DFT results

When Ga_i diffusion in 4H-SiC (path: the lowest for long-range travel within one plane, charge +1) is calculated with GGA-PBEsol (remark: a rival form or path lies close; not checked against measurements), the lowest principal value of the saddle's elastic dipole less the ground state's orientation average (positive if it expands the crystal) is -0.7 eV, the middle principal value of the saddle's elastic dipole less the ground state's orientation average (positive if it expands the crystal) is 1.6 eV and the highest principal value of the saddle's elastic dipole less the ground state's orientation average (positive if it expands the crystal) is 6.7 eV. We ran HSE on V_O-mediated C_O diffusion in monoclinic HfO2 (P21/c) (path: the lowest for long-range travel along one line, charge 0) (remark: not checked against measurements) and found that its lowest principal value of the saddle's elastic dipole less the ground state's orientation average (positive if it expands the crystal) is -13.2 eV, its middle principal value of the saddle's elastic dipole less the ground state's orientation average (positive if it expands the crystal) is 14.2 eV and its highest principal value of the saddle's elastic dipole less the ground state's orientation average (positive if it expands the crystal) is 19.9 eV.